Simulation summary

r2SCAN predicts that a Ce substitutional on Al in InAlP₂ [P4̄m2, no. 115] has a closest cerium–phosphorus distance, charge state +1 of 2.67 angstrom, an off-center displacement of Ce (charge state +1) of 0.44 angstrom, a closest cerium–phosphorus distance, charge state 0 of 2.77 angstrom and an off-center displacement of Ce (charge state 0) of 0.04 angstrom.